Calculated properties

r²SCAN+rVV10 predicts that oxygen-deficient Al-doped rutile TiO2 (2 Ti-site Al and 1 O vacancy in 12 f.u.) (single quasirandom atomic arrangement, relaxed to σij = 0) (remark: not checked against measurements) has an energy relative to 0.833 rutile TiO2 + 0.083 corundum Al2O3 of 163.7 meV per formula unit.